First-principles data

Compound  Space group  System  Theory  Remark  E_vac − EF [eV]
FeCo3Ga2  P4/mmm  (1 1 0) slab, 4.0 Å film  hybrid DFT (HSE06)  doubtful  4.68
Hf2Sn2PtSe10  -  As(Se) (site 3 of 10) in a sheet, 5% As  r2SCAN+D3(BJ)  -  5.79
IrCo2  C2/m  (0 0 1) slab, 11.6 Å film  GAM  doubtful  4.89
Pt2NiCu9  P-3m1  (0001) surface, 6.3 Å film  r2SCAN+rVV10  doubtful  5.09